Computed values

bixbyite In2O3 in Ia-3, Mo on In's site next to interstitial O, in its lowest form at each charge
functional: hybrid DFT (HSE06)
remark: not checked against measurements
relaxation volume ΔV_rel of the 0 charge state: 1.7 Å^3

β-Ga2O3 in C2/m, Ca on Ga's site next to F on O's site, in its lowest form at each charge
functional: HSEsol
remark: not checked against measurements
relaxation volume ΔV_rel of the 0 charge state: 12.3 Å^3
dE_f/dε for biaxial strain in the (001) plane, tension positive, q = 0: -227 meV/%
∂E_form/∂ε for [100] uniaxial loading with free lateral relaxation, tensile strain positive, charge 0: -52 meV/%

wurtzite GaN in P63mc, Ge on Ga's site next to Mn on Ga's site, in its lowest form at each charge
functional: hybrid DFT (HSE06)
remark: the pair may not be bound; not checked against measurements
relaxation volume for q = +2, EF at the VBM: -0.3 Å^3
relaxation volume for q = +2, EF at the CBM: 11.9 Å^3
dΔE_f/dε for (001) in-plane biaxial strain (positive in tension), q = +2, εF = 0 at the VBM: -81 meV/%
rate of change of the formation energy with uniaxial-stress tensile strain along [100], q = +2, Fermi energy at the valence band edge, lowest value over orientations: -64 meV/%
formation energy change per unit tensile strain under [100] uniaxial stress, highest value over orientations, q = +2, EF at the valence band maximum: 6 meV/%

zinc-blende ZnSe, zinc–selenium divacancy, minimum-energy configuration at every charge state
functional: DFT (r2SCAN)
remark: not checked against measurements
relaxation volume for q = +1, EF at the VBM: 4.2 Å^3
relaxation volume for q = +1, EF at the CBM: 14.7 Å^3
(dE_f/dε_∥)_min over orientations, (001) biaxial strain, tension positive, q = +1, EF = E_VBM: -37 meV/%
max. slope of formation energy vs. (001) biaxial tensile strain across orientational variants of the defect, q = +1, EF = VBM: -2 meV/%
rate of change of the formation energy with uniaxial-stress tensile strain along [110], q = +1, Fermi energy at the valence band edge, lowest value over orientations: -31 meV/%
formation energy change per unit tensile strain under [110] uniaxial stress, highest value over orientations, q = +1, EF at the valence band maximum: 9 meV/%

α-aluminum(III) oxide, Fe in an interstitial position, minimum-energy configuration at every charge state
functional: hybrid DFT (HSE06)
remark: not checked against measurements
relaxation volume for q = +1, EF at the VBM: 11.7 Å^3
relaxation volume for q = +1, EF at the CBM: 19.9 Å^3

alpha-quartz silicon(IV) oxide, Li in an interstitial position next to Ge incorporated on the Si sublattice, minimum-energy configuration at every charge state
functional: hybrid DFT (HSE06)
remark: not checked against measurements
relaxation volume for q = +1, EF at the VBM: 5.5 Å^3
relaxation volume for q = +1, EF at the CBM: 22.3 Å^3
dΔE_f/dε for (001) in-plane biaxial strain (positive in tension), q = +1, εF = 0 at the VBM: -28 meV/%
rate of change of the formation energy with uniaxial-stress tensile strain along [100], q = +1, Fermi energy at the valence band edge, lowest value over orientations: -22 meV/%
formation energy change per unit tensile strain under [100] uniaxial stress, highest value over orientations, q = +1, EF at the valence band maximum: -2 meV/%

cubic zinc monosulfide, Pb incorporated on the Zn sublattice, minimum-energy configuration at every charge state
functional: DFT (r2SCAN)
remark: not checked against measurements
relaxation volume ΔV_rel of the 0 charge state: 24.1 Å^3
dE_f/dε for biaxial strain in the (001) plane, tension positive, q = 0: -95 meV/%
∂E_form/∂ε for [110] uniaxial loading with free lateral relaxation, tensile strain positive, charge 0: -49 meV/%

monoclinic zirconium(IV) oxide, Nb incorporated on the Zr sublattice next to Ge incorporated on the Zr sublattice, minimum-energy configuration at every charge state
functional: DD-r2SCAN
remark: not checked against measurements
relaxation volume for q = +1, EF at the VBM: -8.3 Å^3
relaxation volume for q = +1, EF at the CBM: -8.0 Å^3
dΔE_f/dε for (001) in-plane biaxial strain (positive in tension), q = +1, εF = 0 at the VBM: 333 meV/%
strain coefficient of the formation energy for uniaxial stress along [100], tension positive, charge state q = +1, EF = VBM: 100 meV/%

elemental silicon-I, substitutional S dopant next to a substitutional Bi dopant, minimum-energy configuration at every charge state
functional: DFT (r2SCAN)
relaxation volume for q = +1, EF at the VBM: 13.7 Å^3
relaxation volume for q = +1, EF at the CBM: 10.8 Å^3
dΔE_f/dε for (001) in-plane biaxial strain (positive in tension), q = +1, εF = 0 at the VBM: -105 meV/%
rate of change of the formation energy with uniaxial-stress tensile strain along [110], q = +1, Fermi energy at the valence band edge, lowest value over orientations: -94 meV/%
formation energy change per unit tensile strain under [110] uniaxial stress, highest value over orientations, q = +1, EF at the valence band maximum: -4 meV/%

bromellite (beryllium monoxide), Be vacancy next to F incorporated on the O sublattice, minimum-energy configuration at every charge state
functional: DFT (r2SCAN)
remark: not checked against measurements
relaxation volume for q = -1, EF at the VBM: 3.3 Å^3
relaxation volume for q = -1, EF at the CBM: -4.6 Å^3
dΔE_f/dε for (001) in-plane biaxial strain (positive in tension), q = -1, εF = 0 at the VBM: -137 meV/%
rate of change of the formation energy with uniaxial-stress tensile strain along [100], q = -1, Fermi energy at the valence band edge, lowest value over orientations: -56 meV/%
formation energy change per unit tensile strain under [100] uniaxial stress, highest value over orientations, q = -1, EF at the valence band maximum: -49 meV/%

zinc-blende gallium monophosphide, H in an interstitial position next to Te incorporated on the P sublattice, minimum-energy configuration at every charge state
functional: DFT (r2SCAN)
remark: not checked against measurements
relaxation volume ΔV_rel of the 0 charge state: 18.3 Å^3
dE_f/dε for biaxial strain in the (001) plane, tension positive, q = 0: -115 meV/%
∂E_form/∂ε for [110] uniaxial loading with free lateral relaxation, tensile strain positive, charge 0: -56 meV/%

tungsten mononitride in Pm-3m, #221, bound Cl–vacancy pair, with the vacancy on the W site,, Cl with 3 W and 7 N neighbors, host N shifted to off-lattice positions
functional: DFT (r2SCAN)
remark: rough, from a coarse k-mesh
Ω_rel: 7.7 Å^3

rutile tin(IV) oxide, Ir incorporated on the Sn sublattice, minimum-energy configuration at every charge state
functional: DD-r2SCAN
remark: not checked against measurements
relaxation volume for q = +1, EF at the VBM: -5.0 Å^3
relaxation volume for q = +1, EF at the CBM: 3.6 Å^3

monoclinic hafnium(IV) oxide, Nb incorporated on the Hf sublattice next to Al incorporated on the Hf sublattice, minimum-energy configuration at every charge state
functional: hybrid DFT (HSE06)
remark: the pair may not be bound; not checked against measurements
relaxation volume for q = -2, EF at the VBM: -2.1 Å^3
relaxation volume for q = -2, EF at the CBM: -2.3 Å^3

cubic boron monoarsenide in F-43m, #216, Be in an interstitial position, minimum-energy geometry along the jump path
functional: DFT (PBEsol)
remark: not checked against measurements
relaxation volume for q = +2, EF at the VBM: 7.1 Å^3
relaxation volume for q = +2, EF at the CBM: 4.8 Å^3

wurtzite AlN in P63mc, Si on Al's site next to Zr on Al's site, in its lowest form at each charge
functional: hybrid DFT (HSE06)
remark: not checked against measurements
relaxation volume for q = +1, EF at the VBM: 5.9 Å^3
relaxation volume for q = +1, EF at the CBM: 12.9 Å^3
dΔE_f/dε for (001) in-plane biaxial strain (positive in tension), q = +1, εF = 0 at the VBM: -101 meV/%
rate of change of the formation energy with uniaxial-stress tensile strain along [100], q = +1, Fermi energy at the valence band edge, lowest value over orientations: -66 meV/%
formation energy change per unit tensile strain under [100] uniaxial stress, highest value over orientations, q = +1, EF at the valence band maximum: -8 meV/%

ZrAl in Cmcm, #63, Zr vacancy next to C in an interstitial position
functional: DFT (r2SCAN)
remark: only metastable, as the same atoms are lower as a pair
relaxation volume in a 192-site supercell: -1.7 Å^3
nearest defect atom–Al distance: 2.04 angstrom
distance from the C defect atom to the center of the vacant site: 2.40 angstrom

BN in F-43m, S on N's site next to a vacancy of B, in its lowest form at each charge
functional: hybrid DFT (HSE06)
remark: not checked against measurements
relaxation volume for q = -2, EF at the VBM: 8.9 Å^3
relaxation volume for q = -2, EF at the CBM: 7.9 Å^3
dΔE_f/dε for (001) in-plane biaxial strain (positive in tension), q = -2, εF = 0 at the VBM: -351 meV/%
rate of change of the formation energy with uniaxial-stress tensile strain along [110], q = -2, Fermi energy at the valence band edge, lowest value over orientations: -232 meV/%
formation energy change per unit tensile strain under [110] uniaxial stress, highest value over orientations, q = -2, EF at the valence band maximum: -122 meV/%

4H-SiC in P63mc, C on Si's site next to vanadium (V, which isn't a vacancy) on Si's site, in its lowest form at each charge
functional: DD-r2SCAN
remark: not checked against measurements
relaxation volume for q = +1, EF at the VBM: -7.9 Å^3
relaxation volume for q = +1, EF at the CBM: -7.4 Å^3
dΔE_f/dε for (001) in-plane biaxial strain (positive in tension), q = +1, εF = 0 at the VBM: 189 meV/%
strain coefficient of the formation energy for uniaxial stress along [100], tension positive, charge state q = +1, EF = VBM: 75 meV/%

Al3Sc in Pm-3m, interstitial O next to a vacancy of Al, in a hole beside the vacant site
functional: DFT (r2SCAN)
relaxation volume in a 216-site supercell: 3.2 Å^3
nearest defect atom–Al distance: 1.92 angstrom
distance from the O defect atom to the center of the vacant site: 2.22 angstrom
net atomic charge of the O defect atom from Bader analysis: -1.85 e

hafnium diboride in P6/mmm, #191, bound Cl–vacancy pair, with the vacancy on the B site,, chlorine with 1 B in its first coordination shell
functional: DFT (r2SCAN)
remark: rough, from a coarse k-mesh
Ω_rel: 13.7 Å^3

rhombohedral lanthanum aluminium oxide in R-3c, #167, La vacancy next to F incorporated on the O sublattice, minimum-energy configuration at every charge state
functional: hybrid DFT (HSE06)
remark: rough, as the host's stress is far from linear; not checked against measurements
relaxation volume ΔV_rel of the 0 charge state: 0.1 Å^3

cubic diamond (carbon), C self-interstitial next to a substitutional As dopant, minimum-energy configuration at every charge state
functional: DD-r2SCAN
remark: the spin is unsure
relaxation volume for q = +1, EF at the VBM: 21.2 Å^3
relaxation volume for q = +1, EF at the CBM: 22.0 Å^3
(dE_f/dε_∥)_min over orientations, (001) biaxial strain, tension positive, q = +1, EF = E_VBM: -1300 meV/%
max. slope of formation energy vs. (001) biaxial tensile strain across orientational variants of the defect, q = +1, EF = VBM: -721 meV/%
rate of change of the formation energy with uniaxial-stress tensile strain along [110], q = +1, Fermi energy at the valence band edge, lowest value over orientations: -689 meV/%
formation energy change per unit tensile strain under [110] uniaxial stress, highest value over orientations, q = +1, EF at the valence band maximum: -334 meV/%

zinc-blende GaAs in F-43m, Ga on As's site next to Mg on Ga's site, in its lowest form at each charge
functional: DFT (r2SCAN)
relaxation volume for q = -1, EF at the VBM: 10.7 Å^3
relaxation volume for q = -1, EF at the CBM: -7.1 Å^3
dΔE_f/dε for (001) in-plane biaxial strain (positive in tension), q = -1, εF = 0 at the VBM: -55 meV/%
rate of change of the formation energy with uniaxial-stress tensile strain along [110], q = -1, Fermi energy at the valence band edge, lowest value over orientations: -65 meV/%
formation energy change per unit tensile strain under [110] uniaxial stress, highest value over orientations, q = -1, EF at the valence band maximum: 10 meV/%

zircon (ZrSiO₄), Y incorporated on the Zr sublattice next to La incorporated on the Zr sublattice, minimum-energy configuration at every charge state
functional: HSEsol
remark: not checked against measurements
relaxation volume for q = -1, EF at the VBM: 24.6 Å^3
relaxation volume for q = -1, EF at the CBM: 20.6 Å^3

TaSi2 in P6222, B trapped at a vacancy of Ta, B next to 4 Si
functional: DFT (r2SCAN)
remark: rough, from a coarse k-mesh
Ω_rel: 2.3 Å^3

rock-salt zirconium(III) nitride, Ta incorporated on the Zr sublattice
functional: DFT (PBEsol)
remark: not checked against measurements
Ω_rel: -3.2 Å^3
slope of the defect formation energy versus biaxial strain in the (001) plane (tensile positive): 86 meV/%
slope of defect formation energy vs. axial tensile strain, uniaxial stress in the [100] direction: 36 meV/%

hafnon (hafnium(IV) silicate), Y incorporated on the Hf sublattice next to N incorporated on the O sublattice, minimum-energy configuration at every charge state
functional: DFT (r2SCAN)
remark: the pair may not be bound; not checked against measurements
relaxation volume for q = -2, EF at the VBM: 13.1 Å^3
relaxation volume for q = -2, EF at the CBM: 5.2 Å^3
dΔE_f/dε for (001) in-plane biaxial strain (positive in tension), q = -2, εF = 0 at the VBM: -226 meV/%
rate of change of the formation energy with uniaxial-stress tensile strain along [100], q = -2, Fermi energy at the valence band edge, lowest value over orientations: -113 meV/%
formation energy change per unit tensile strain under [100] uniaxial stress, highest value over orientations, q = -2, EF at the valence band maximum: -102 meV/%

zinc-blende GaSb in F-43m, Sb on Ga's site, in its lowest form at each charge
functional: DD-r2SCAN
remark: not checked against measurements
relaxation volume for q = +2, EF at the VBM: 21.1 Å^3
relaxation volume for q = +2, EF at the CBM: 67.6 Å^3
dΔE_f/dε for (001) in-plane biaxial strain (positive in tension), q = +2, εF = 0 at the VBM: -83 meV/%
strain coefficient of the formation energy for uniaxial stress along [110], tension positive, charge state q = +2, EF = VBM: -41 meV/%

pentatitanium trisilicide in P6₃/mcm, #193, O at a vacancy of Si near Si on Ti's site, substituting one 4d Ti atom
functional: DFT (r2SCAN)
remark: probably only metastable against splitting into two defects
relaxation volume in a 192-site supercell: -7.5 Å^3
nearest defect atom–Ti distance: 1.95 angstrom

germanium-I, As–vacancy pair (E center), minimum-energy configuration at every charge state
functional: hybrid DFT (HSE06)
relaxation volume ΔV_rel of the 0 charge state: -16.9 Å^3
lower bound over defect orientations of the formation energy change per unit tensile biaxial strain in the (001) plane, defect charge 0: 65 meV/%
biaxial strain coefficient of the defect formation energy ((001) plane, tensile positive), highest value over all orientations, charge state 0: 168 meV/%
minimum ∂E_form/∂ε over orientations, uniaxial tension along [110] with lateral relaxation, charge state 0: -1 meV/%
dE_f/dε for uniaxial stress ∥ [110] (ε > 0 in tension, q = 0, max. over orientations): 165 meV/%

CuAu-type InGaAs₂, In vacancy next to Si incorporated on the In sublattice, ordered alloy, ground-state structure in each charge state
functional: DD-r2SCAN
remark: not checked against measurements
relaxation volume for q = -2, EF at the VBM: -40.0 Å^3
relaxation volume for q = -2, EF at the CBM: -71.9 Å^3
dΔE_f/dε for (001) in-plane biaxial strain (positive in tension), q = -2, εF = 0 at the VBM: 231 meV/%
minimum strain derivative of the defect formation energy over orientations, uniaxial tension along [100] of the tetragonal cell, charge state -2, Fermi level at the VBM: 106 meV/%
max. dE_f/dε over orientations (uniaxial stress ∥ [100], tetragonal cell, tensile ε > 0, q = -2, EF = E_VBM): 121 meV/%